When the gas-phase reaction Ge(EtCp)2 → Ge(EtCp) + EtCp is calculated with PBE0-D3(BJ), the shortest Ge-C separation between the reactant's central atom and its leaving ligand is 2.330 Å, the largest Ge-C separation between the centre and the leaving ligand in the reactant is 2.759 Å, the total WMBO to the leaving ligand is 1.05, the Σq_Bader over the atoms of the leaving ligand, reactant state is -0.44 e and the non-ZPE-corrected dissociation energy to fragments in their unrelaxed geometries is 309 kJ mol⁻¹.

When the gas-phase reaction Ge(iPrCp)2 → Ge(iPrCp) + iPrCp is calculated with PBE0-D3(BJ), the shortest Ge-C separation between the reactant's central atom and its leaving ligand is 2.315 Å, the largest Ge-C separation between the centre and the leaving ligand in the reactant is 2.757 Å, the total WMBO to the leaving ligand is 1.05, the Σq_Bader over the atoms of the leaving ligand, reactant state is -0.44 e and the non-ZPE-corrected dissociation energy to fragments in their unrelaxed geometries is 309 kJ mol⁻¹.